When a-(TiO2)0.68(ZrO2)0.32 is calculated with r2SCAN+rVV10 (remark: a learned potential made the glass; this method failed its lab check; its conductivities tend to be low), the Allen-Feldman thermal conductivity at 300 K is 1.10 W/m·K and the thermal diffusivity coefficient at 300 K is 0.425 mm²/s.

We ran r2SCAN+rVV10 on amorphous Si75Ca25 oxide (remark: a learned potential made the glass; this method failed its lab check; its conductivities tend to be low) and found that its Allen-Feldman thermal conductivity at 300 K is 0.836 W/m·K and its thermal diffusivity coefficient at 300 K is 0.447 mm²/s.